First-principles data

Crystal; Case; Method; Remark; Result
a free-standing (001) film of 6 cation layers cut from polar orthorhombic (Pca21) ZrO2; polar axis c, 1×2 cell, with 2 × (OH⁻ added on the positive face and H⁺ added on the negative face), doped with 1 Mg for Zr and 1 O vacancy per 53 Å² cell, dopants in the outermost cation layer at the polarization's positive face; r²SCAN+rVV10; "not checked against measurements; the doped film is only metastable; includes a lasting rearrangement of the host"; "mean CN_eff(Mg) 4.9; average bond length d_avg at the Mg site 2.039 Å; mean net atomic charge of Mg from Bader analysis 1.70 e; closest Mg-to-O-vacancy distance 2.17 Å; average bond vector change in regions remote from the dopants 0.01 Å"
unsupported 8-cation-layer slab model of the (011̄2) surface of α-Al₂O₃ (corundum, R3̄c); Miller indices w.r.t. a = 4.8, b = 4.8, c = 13.0 Å, 2 by 2 supercell, clean, 1 V_O and 2 Mg_Al per 97 Å², dopants in the middle of the film; r²SCAN+rVV10; not checked against measurements; "mean CN_eff(Mg) 4.75; average bond length d_avg at the Mg site 1.966 Å; mean net atomic charge of Mg from Bader analysis 1.66 e; nearest-neighbor Mg–Mg distance 3.72 Å; closest Mg-to-O-vacancy distance 1.95 Å; average bond vector change in regions remote from the dopants 0.02 Å"